We ran HSE06 hybrid DFT on Cr1 N6 Nb3 Ti2 [Cm, #8] and found that its maximum spin magnetic moment on a single atom is 2.643 μB. When Fe2 Ni1 [P-3m1, #164] (+1.5% biaxial strain in the (10-10) plane, other dimensions held) is calculated with DFT (PBEsol), the density of states N(E) averaged over approximately E<sub>F</sub> ± 0.2 eV is 1.264 states/eV per atom, the mean magnitude of the group velocity on the Fermi surface is 2.590 10⁵ m/s, the spin polarization near the Fermi level is -63.07 %, the maximum spin magnetic moment on a single atom is 2.497 μB and the mean in-plane stress (negative in compression) is 6.193 GPa. We ran PET-OMat-S (machine-learned potential) on Al2 N1 P1 [P3m1, #156] and found that its second-order elastic constant C<sub>44</sub> is 53.93 GPa. When ordered Sn<sub>0.5</sub>Ge<sub>0.5</sub>S [Cc, #9] is calculated with vdW-DF-C09, the conduction-band effective mass is 0.21 m0. We ran r2SCAN meta-GGA on ordered InGa<sub>0.5</sub>Al<sub>0.5</sub>O<sub>3</sub> [Cm, #8] (+2% biaxial strain in the (001) plane) and found that its average volume per atom is 11.9 Å3/atom. When NaLaSn2O6 [I-42m] is calculated with mBJ, the conduction-band effective mass is 0.39 m0. We ran DFT (PBEsol) on Ba1 O6 Pb1 Zr2 [P4/mmm, #123] (+1.6% uniaxial strain along [001]) (remark: doubtful) and found that its hole conductivity effective mass (directional harmonic mean) is 1.524 m0. When Laves phase KBi<sub>2</sub> (+2.4% biaxial strain in the (001) plane) is calculated with DFT (PBEsol) (remark: doubtful), the density of states N(E) averaged over approximately E<sub>F</sub> ± 0.2 eV is 0.595 states/eV per atom. When O9 Pb3 Ti2 Zr1 [P4/mmm, #123] is calculated with DFT (PBE), the average volume per atom is 13.3 Å3/atom. We ran rSCAN on N2 O1 Ti2 [Cmc2<sub>1</sub>, #36] and found that its formation energy per atom is -2.06 eV atom⁻¹. When ordered Hf<sub>0.25</sub>Zr<sub>0.75</sub>O<sub>2</sub> [C222, #21] is calculated with SevenNet-l3i5 (machine-learned potential) (remark: without LO-TO splitting), the highest phonon wavenumber at q = 0 (without LO–TO splitting) is 774 1/cm. When Al1 Ga6 N7 [C2/m, #12] (+1% biaxial strain in the (100) plane) is calculated with SevenNet-l3i5 (machine-learned potential), the average volume per atom is 9.6 Å3/atom. When ordered Sn<sub>0.5</sub>Ge<sub>0.1</sub>Si<sub>0.4</sub> [Imm2, #44] (-2% biaxial strain in the (001) plane) is calculated with DFT-LDA, the length of lattice vector a is 4.146 Å, the b is 20.60 Å, the c is 6.076 Å, the mass density is 4.984 g/cm^3, the mean nearest-neighbour (NN) spacing is 2.505 Å and the shortest Sn–neighbor distance in the first coordination shell is 2.553 Å. When Al1 B3 N4 [Pmm2, #25] is calculated with HSE06@PBE, the calculated electronic band gap is 4.14 eV. We ran PET-OMat-S (machine-learned potential) on C1 Cr1 N1 Ti1 [Pmmm, #47] and found that its bulk modulus is 208 GPa. When ordered Ge<sub>0.4</sub>Si<sub>0.6</sub> [Cm, #8] (-3% biaxial strain in the (010) plane) is calculated with CHGNet 0.3.0 (machine-learned potential), the energy relative to the unstrained structure is 9.995 meV per atom and the mean in-plane stress (negative in compression) is -2.390 GPa.